- the aqueous cleavage of the Si-Br bond of SiH2(SiH3)-Br (a cluster model of silicon after a halogen's etch) by water, 3 further explicit waters, in pure water, associative path: B3LYP-D4/C-PCM (remark: this method missed its lab check; rough, as its top isn't a saddle) increase in Gibbs energy at 25 °C across the pair of points setting the barrier in ωB97M-V 27.8 kJ mol⁻¹
- HF2⁻ attack on SiH2(SiH3)–Br (molecular model of silicon after a halogen etch) in water with rupture of the Si–Br bond, microsolvated by 3 extra waters, 1 mol/L etchant, associative route: B3LYP-D4/C-PCM (remark: this method missed its lab check; rough, as its top isn't a saddle) increase in Gibbs energy at 25 °C across the pair of points setting the barrier in ωB97M-V 37.5 kJ mol⁻¹
- the aqueous oxidation of the Si-As bond of SiH2(OH)-AsH2 (a cluster model of arsenic-doped silicon) by peracetic acid, 3 further explicit waters, etchant at 1 mol/L, multistep oxidation: B3LYP-D4/C-PCM (remark: this method missed its lab check; B3LYP-D4 and ωB97M-V disagree, so the saddle may be misplaced) increase in Gibbs energy at 25 °C across the pair of points setting the barrier in ωB97M-V 57.2 kJ mol⁻¹
- Si-H bond cleavage in SiH2(SiH3)-H (Si cluster model) by aqueous HF, adduct-free direct pathway, 1 M etchant, 3 added explicit waters: B3LYP-D4/C-PCM (remark: this method missed its lab check) increase in Gibbs energy at 25 °C across the pair of points setting the barrier in ωB97M-V 104.5 kJ mol⁻¹
- Si–Ge bond cleavage in Si(GeH3)(OH)2-GeH3 (a cluster model of SiGe) by F⁻ in aqueous solution, microsolvated by 3 extra waters, 1 mol/L etchant, associative route: B3LYP-D4/C-PCM (remark: this method missed its lab check; ωB97M-V's barriers for Ge and SiGe are far above those from measured etch rates) increase in Gibbs energy at 25 °C across the pair of points setting the barrier in ωB97M-V 51.6 kJ mol⁻¹
- oxidative attack of peracetic acid on the Ge–Sn bond of GeH2(OH)–SnH3 (a cluster mimicking GeSn) in aqueous medium, microsolvated by 3 additional waters, 1 mol/L etchant, concerted oxidation: B3LYP-D4/C-PCM (remark: this method missed its lab check; B3LYP-D4 and ωB97M-V disagree, so the saddle may be misplaced) increase in Gibbs energy at 25 °C across the pair of points setting the barrier in ωB97M-V 92.1 kJ mol⁻¹
- HF-induced Si–C bond rupture in Si(OH)3-CH2SiH3 (a molecular model of SiC or SiCO) in aqueous media, dissociative reaction path, 1 M etchant, 4 added explicit waters: B3LYP-D4/C-PCM (remark: this method missed its lab check) increase in Gibbs energy at 25 °C across the pair of points setting the barrier in ωB97M-V 158.1 kJ mol⁻¹
- aqueous cleavage of the Ga-O bond of Ga(OH)2(H2O)-OSn(OH)3 (a cluster model of an oxide of In, Ga, Zn or Sn, such as IGZO or ITO) by H2O2 (keeping its O-O bond), 3 added explicit waters, c(etchant) = 1 mol/L, via initial addition of the new group to the metal: B3LYP-D4/C-PCM (remark: this method missed its lab check; the metal has fewer neighbors than in many solids, so may react far more easily than its film; the metal may hold too few waters; ωB97M-V's barriers on metals are below measured ones; forms with a further bridge, which can be much lower, were left out) increase in Gibbs energy at 25 °C across the pair of points setting the barrier in ωB97M-V 60.4 kJ mol⁻¹
- aqueous cleavage of the Si-O bond of Si((CH2)3NH2)(OH)2-OSiH3 (a cluster model of a low-k film or a silane's monolayer) by water, model with 3 extra explicit waters, reacting associatively in pure water: B3LYP-D4/C-PCM (remark: this method missed its lab check) increase in Gibbs energy at 25 °C across the pair of points setting the barrier in ωB97M-V 74.0 kJ mol⁻¹
- Ge–Si bond oxidation in Ge(SiH3)2(OH)-SiH3 (SiGe cluster model) by aqueous H2O2, reactants plus 3 explicit H2O, etchant conc. 1 M, multistep oxidative route: B3LYP-D4/C-PCM (remark: this method missed its lab check; ωB97M-V's barriers for Ge and SiGe are far above those from measured etch rates) increase in Gibbs energy at 25 °C across the pair of points setting the barrier in ωB97M-V 82.6 kJ mol⁻¹
- aqueous cleavage of the Si-O bond of Si(OH)2-O in the ring Si(OH)2O(SiH2O) (a cluster model of strained SiO2) by water (helped by H3PO4), microsolvated by 3 extra waters, 1 mol/L etchant, associative route: B3LYP-D4/C-PCM (remark: this method missed its lab check) increase in Gibbs energy at 25 °C across the pair of points setting the barrier in ωB97M-V 25.9 kJ mol⁻¹
- the aqueous cleavage of the Sb-O bond of Sb(OH)2-OSb(OH)2 (a cluster model of the native oxide of a III-V compound of Sb) by water, 3 further explicit waters, in pure water, associative path: B3LYP-D4/C-PCM (remark: this method missed its lab check) increase in Gibbs energy at 25 °C across the pair of points setting the barrier in ωB97M-V 59.3 kJ mol⁻¹
- the aqueous cleavage of the B-F bond of [B(OH)3-F]⁻ by OH⁻, 3 further explicit waters, etchant at 1 mol/L, dissociative path: B3LYP-D4/C-PCM (remark: this method missed its lab check; continuum solvation is poor at so high a charge) increase in Gibbs energy at 25 °C across the pair of points setting the barrier in ωB97M-V 49.9 kJ mol⁻¹
- aqueous-phase reaction of HF with SiH(OSiH3)2–OSiH3 (hydrogen silsesquioxane cluster model) that breaks the Si–O bond, microsolvated by 3 extra waters, 1 mol/L etchant, associative route: B3LYP-D4/C-PCM (remark: this method missed its lab check) increase in Gibbs energy at 25 °C across the pair of points setting the barrier in ωB97M-V 69.7 kJ mol⁻¹
- the aqueous cleavage of the Si-Si bond of SiF3-SiH3 (a cluster model of silicon) by OH⁻, 3 further explicit waters, etchant at 1 mol/L, associative path: B3LYP-D4/C-PCM (remark: this method missed its lab check) increase in Gibbs energy at 25 °C across the pair of points setting the barrier in ωB97M-V 88.7 kJ mol⁻¹
- B-O cleavage by aqueous OH⁻ etchant in a B(OH)F-OSi(OH)3 cluster model of BSG (borosilicate glass), microsolvated by 3 extra waters, 1 mol/L etchant, associative route: B3LYP-D4/C-PCM (remark: this method missed its lab check) increase in Gibbs energy at 25 °C across the pair of points setting the barrier in ωB97M-V 63.5 kJ mol⁻¹
- OH⁻-mediated Ti–O bond scission in the TiO2 model cluster TiF3-OTi(OH)3 in water, 3 additional explicit water molecules, 1 M etchant, hydrolysis: B3LYP-D4/C-PCM (remark: this method missed its lab check; the metal has fewer neighbors than in many solids, so may react far more easily than its film; the metal may hold too few waters; ωB97M-V's barriers on metals are below measured ones; forms with a further bridge, which can be much lower, were left out) increase in Gibbs energy at 25 °C across the pair of points setting the barrier in ωB97M-V 47.8 kJ mol⁻¹
- HF2⁻-mediated W–O bond scission in the WO3 model cluster WO2(OH)-OWO2OH in water, 3 added explicit waters, c(etchant) = 1 mol/L, via initial addition of the new group to the metal: B3LYP-D4/C-PCM (remark: this method missed its lab check; rough, as its top isn't a saddle; the metal has fewer neighbors than in many solids, so may react far more easily than its film; the metal may hold too few waters; ωB97M-V's barriers on metals are below measured ones; forms with a further bridge, which can be much lower, were left out) increase in Gibbs energy at 25 °C across the pair of points setting the barrier in ωB97M-V 36.8 kJ mol⁻¹
- aqueous-phase hydrolysis of the Ga-N linkage by H3O⁺ in the Ga(OH)2(H2O)-NHGa(OH)2(H2O) cluster representing GaN, 3 additional explicit water molecules, 1 M etchant, hydrolysis: B3LYP-D4/C-PCM (remark: this method missed its lab check; the metal has fewer neighbors than in many solids, so may react far more easily than its film; the metal may hold too few waters; ωB97M-V's barriers on metals are below measured ones; forms with a further bridge, which can be much lower, were left out) increase in Gibbs energy at 25 °C across the pair of points setting the barrier in ωB97M-V 64.6 kJ mol⁻¹
- ethylenediamine-assisted hydrolysis of the Si–O bond in the low-k organosilicate cluster model Si(OSiH3)2(CH3)–OSiH3 in aqueous solution, microsolvated by 3 extra waters, 1 mol/L etchant, associative route: B3LYP-D4/C-PCM (remark: this method missed its lab check) increase in Gibbs energy at 25 °C across the pair of points setting the barrier in ωB97M-V 71.9 kJ mol⁻¹
- OH⁻-mediated Ge–Si bond scission in the SiGe model cluster GeH2(OH)-SiH3 in water, microsolvated by 3 extra waters, 1 mol/L etchant, associative route: B3LYP-D4/C-PCM (remark: this method missed its lab check; ωB97M-V's barriers for Ge and SiGe are far above those from measured etch rates) increase in Gibbs energy at 25 °C across the pair of points setting the barrier in ωB97M-V 106.3 kJ mol⁻¹
- F⁻-induced Ge–H bond scission in the SiGe model cluster Ge(SiH3)2F–H in water, microsolvated by 3 extra waters, 1 mol/L etchant, associative route: B3LYP-D4/C-PCM (remark: this method missed its lab check; ωB97M-V's barriers for Ge and SiGe are far above those from measured etch rates) increase in Gibbs energy at 25 °C across the pair of points setting the barrier in ωB97M-V 153.5 kJ mol⁻¹
- aqueous-phase hydrolysis of the Si-O linkage by water in the Si(OSiH3)(OH)F-OSiH3 cluster representing SiO2, model with 3 extra explicit waters, reacting associatively in pure water: B3LYP-D4/C-PCM (remark: this method missed its lab check) increase in Gibbs energy at 25 °C across the pair of points setting the barrier in ωB97M-V 62.2 kJ mol⁻¹
- aqueous cleavage of the Al-O bond of [Al(OH)3-OSi(OH)3]⁻ (a cluster model of a silicate of Al) by acid hydrolysis with H3O⁺, 3 additional explicit water molecules, 1 M etchant, hydrolysis: B3LYP-D4/C-PCM (remark: this method missed its lab check; the metal has fewer neighbors than in many solids, so may react far more easily than its film; the metal may hold too few waters; ωB97M-V's barriers on metals are below measured ones; forms with a further bridge, which can be much lower, were left out) increase in Gibbs energy at 25 °C across the pair of points setting the barrier in ωB97M-V 54.1 kJ mol⁻¹
- HF2⁻-mediated Si–O bond scission in the SiO2 model cluster Si(OH)3-OSi(OH)3 in water, microsolvated by 3 extra waters, 1 mol/L etchant, associative route: B3LYP-D4/C-PCM (remark: this method missed its lab check) increase in Gibbs energy at 25 °C across the pair of points setting the barrier in ωB97M-V 53.8 kJ mol⁻¹
- the aqueous cleavage of the Si-Ge bond of SiH2(OH)-Ge(SiH3)3 (a cluster model of SiGe) by water, 3 further explicit waters, in pure water, associative path: B3LYP-D4/C-PCM (remark: this method missed its lab check; ωB97M-V's barriers for Ge and SiGe are far above those from measured etch rates) increase in Gibbs energy at 25 °C across the pair of points setting the barrier in ωB97M-V 69.2 kJ mol⁻¹
- H3PO4-assisted hydrolysis of the Si–N bond in the silicon nitride cluster model Si(NH2)(OH)2-NH2 in aqueous solution, microsolvated by 3 extra waters, 1 mol/L etchant, associative route: B3LYP-D4/C-PCM (remark: this method missed its lab check; ωB97M-V's Si-N barriers are far below those from measured etch rates) increase in Gibbs energy at 25 °C across the pair of points setting the barrier in ωB97M-V 17.7 kJ mol⁻¹
- aqueous oxidation of the Si-Si bond of SiH2(OH)-SiH2BH3⁻ (a cluster model of boron-doped silicon) by H2O2, reactants plus 3 explicit H2O, etchant conc. 1 M, multistep oxidative route: B3LYP-D4/C-PCM (remark: this method missed its lab check) increase in Gibbs energy at 25 °C across the pair of points setting the barrier in ωB97M-V 110.2 kJ mol⁻¹
- the aqueous cleavage of the Si-O bond of SiH3-OH by F⁻, 3 further explicit waters, etchant at 1 mol/L, associative path: B3LYP-D4/C-PCM (remark: this method missed its lab check; rough, as its top isn't a saddle) increase in Gibbs energy at 25 °C across the pair of points setting the barrier in ωB97M-V 84.9 kJ mol⁻¹
- Si-Si bond cleavage by aqueous HF in the SiH2(OH)-Si(GeH3)3 cluster model of SiGe, microsolvated by 3 extra waters, 1 mol/L etchant, associative route: B3LYP-D4/C-PCM (remark: this method missed its lab check) increase in Gibbs energy at 25 °C across the pair of points setting the barrier in ωB97M-V 85.4 kJ mol⁻¹
- hydrolytic Si–N scission by H3O⁺(aq) in SiH2(NH2)-NHSiH3 (H-rich nitride/polysilazane cluster model), microsolvated by 3 extra waters, 1 mol/L etchant, associative route: B3LYP-D4/C-PCM (remark: this method missed its lab check; probably overstates the barrier, as another protonated group would leave first; rough, as its top isn't a saddle; ωB97M-V's Si-N barriers are far below those from measured etch rates) increase in Gibbs energy at 25 °C across the pair of points setting the barrier in ωB97M-V 18.5 kJ mol⁻¹
- Si–Ge bond cleavage in SiF3-GeH3 (a cluster model of SiGe) by F⁻ in aqueous solution, microsolvated by 3 extra waters, 1 mol/L etchant, associative route: B3LYP-D4/C-PCM (remark: this method missed its lab check; ωB97M-V's barriers for Ge and SiGe are far above those from measured etch rates) increase in Gibbs energy at 25 °C across the pair of points setting the barrier in ωB97M-V 65.9 kJ mol⁻¹